compound, case, theory, alloy formation energy referenced to the corresponding Bi2BrI5 and Bi2BrCl5 sheets [meV atom⁻¹]
ordered BiBr0.5I0.5Cl2, atomically thin sheet, PET-MAD-S 1.6+D3(BJ) (machine-learned potential), 1.901